DFT results

Crystal; Space group; Functional; Result
Cs2Cu3CoF10; P-1; r²SCAN+U; Co atomic magnetic moment μ(Co) -2.60 μB
C13H11CoNO6; #2; r²SCAN+rVV10; Co atomic magnetic moment μ(Co) 2.53 μB
K2NpF8; I4/mmm; r²SCAN+U; Np atomic magnetic moment μ(Np) 0.96 μB
NpGdRa2O6; #225; r²SCAN+U; "Gd atomic magnetic moment μ(Gd) 6.83 μB; Np atomic magnetic moment μ(Np) 1.85 μB; O atomic magnetic moment μ(O) -0.04 μB"
Mn2CuRbCl7; #119; r²SCAN+U; "Cu atomic magnetic moment μ(Cu) -0.52 μB; Mn atomic magnetic moment μ(Mn) 4.42 μB"
C8H14CuN4O6; #4; r²SCAN+rVV10; Cu atomic magnetic moment μ(Cu) 0.66 μB
La2Sc4Si3O2; I4/mmm; r2SCAN; "La atomic magnetic moment μ(La) 0.12 μB; Sc atomic magnetic moment μ(Sc) 0.04 μB"
LiCrVP4O14; #1; r²SCAN+U; "Cr atomic magnetic moment μ(Cr) 2.42 μB; V atomic magnetic moment μ(V) 0.82 μB"
MnSc6P2; #189; r2SCAN; Mn atomic magnetic moment μ(Mn) -3.20 μB
PtRhMnTi; #216; r2SCAN; "Ti atomic magnetic moment μ(Ti) 0.24 μB; Mn atomic magnetic moment μ(Mn) 4.07 μB; Rh atomic magnetic moment μ(Rh) 0.60 μB; Pt atomic magnetic moment μ(Pt) 0.30 μB"
CrCuRb2Se4; #70; r²SCAN+rVV10; "Cu atomic magnetic moment μ(Cu) -0.13 μB; Cr atomic magnetic moment μ(Cr) 1.54 μB; Se atomic magnetic moment μ(Se) -0.08 μB"
Zn7Pd2Zr3; #166; r2SCAN; Pd atomic magnetic moment μ(Pd) 0.03 μB
PuSrO5; #15; r2SCAN; Pu atomic magnetic moment μ(Pu) 0.10 μB
FeHf5Sb2; #140; r2SCAN; Fe atomic magnetic moment μ(Fe) 2.52 μB
CsSrTiBr6; P1; r²SCAN+U+rVV10; Ti atomic magnetic moment μ(Ti) 0.88 μB
VCs3Cl6; #14; r²SCAN+U+rVV10; V atomic magnetic moment μ(V) 1.76 μB
WAgCl6; #2; r²SCAN+U+rVV10; W atomic magnetic moment μ(W) 0.66 μB
CrMn5Fe2; I4/mmm; r2SCAN; "Cr atomic magnetic moment μ(Cr) -3.18 μB; Fe atomic magnetic moment μ(Fe) 2.48 μB"
PuTl3Rb3Br8; #166; r²SCAN+rVV10; Pu atomic magnetic moment μ(Pu) 5.51 μB
Tl3Np2TiS6; C2/m; r2SCAN; "Np atomic magnetic moment μ(Np) 3.60 μB; Ti atomic magnetic moment μ(Ti) 0.90 μB"
PtNi14Mo; #38; r2SCAN; "Mo atomic magnetic moment μ(Mo) -0.08 μB; Pt atomic magnetic moment μ(Pt) 0.13 μB"
Ga2IrCr; #225; r2SCAN; "Cr atomic magnetic moment μ(Cr) 3.23 μB; Ga atomic magnetic moment μ(Ga) -0.05 μB"
RuGd3; #62; r2SCAN; Ru atomic magnetic moment μ(Ru) -0.37 μB
Pt6Co2Fe; #12; r2SCAN; "Fe atomic magnetic moment μ(Fe) 3.44 μB; Co atomic magnetic moment μ(Co) 2.22 μB"